According to DFT-r2SCAN, Fe4CoPt3 (P4/mmm, tetragonal) has a calculated VBM–CBM gap of 0.00 eV.